Simulation summary

Rb2FeSe2O6 (R-3m), neutral Se vacancy, 44-atom cell
functional: Hartree-Fock
calculated energy separation between the highest filled and lowest empty states: 10.90 eV

Sn4Ge3C (Cm)
functional: PET-OMAD-S (machine-learned potential)
remark: doubtful: the cell and its end members may not have kept one structure
alloy formation enthalpy from the C2/m parent compounds SnGe and SnC: 111.8 meV per atom

Pt2TiZrSi2 (P-4m2), substitutional Ge on the Si site (site 2 of 2), 1 in every 8 substituted
functional: DFT (PBEsol)
ΔE_sub: 0.1 eV

BeHg2ZnSeTe3 (Pm)
functional: PBEsol+U
calculated VBM–CBM gap: 0.2 eV

SnZrHf (P4/nmm), substitutional Pb on the Sn site, 1 in every 8 substituted
functional: hybrid DFT (HSE06)
mean density of states in a window of roughly ±0.4 eV centred on EF: 0.582 states/eV per atom

Be7MgC4 (P-43m)
functional: hybrid DFT (HSE06)
atomic volume: 7 Å3/atom

In4AlPAs4 (I-4m2), (100) surface, 8.4 Å film
functional: DFT (r2SCAN)
ionization potential (IP): 5.3 eV

Al2In3P4As (Imm2)
functional: AM05
remark: doubtful: it includes the strain energy of another functional's geometry
formation energy per atom: -0.3 eV atom⁻¹

MgPbSnS3 (P3m1), Al substituting for Sn, 1 in 4
functional: TM
remark: doubtful: it includes the strain energy of another functional's geometry
ΔE_sub: 0.0 eV

HfZnN2(11-20) surface (R-3m), thickness t = 9.9 Å
functional: DFT (PBEsol)
ionization potential (IP): 4.3 eV

In3Ga4P3As4 (R3m)
functional: r²SCANh
calculated maximum gap around the Fermi energy: 0.799 eV
calculated energy separation between the highest filled and lowest empty states: 0.799 eV

SrAs2SeS3 (P1)
functional: hybrid DFT (HSE06)
atomic volume: 28 Å3/atom